Computed values

compound	space group	case	method	result
ordered Na0.75Li0.25S	C222	-	r2SCAN	effective mass of electrons 0.65 mₑ
La7Mg	Fm-3m	Va(La)^0 (next to 10 La and 2 Mg), 32-atom simulation cell	r2SCAN	DOS near EF (about ±0.4 eV) 1.332 states/eV per atom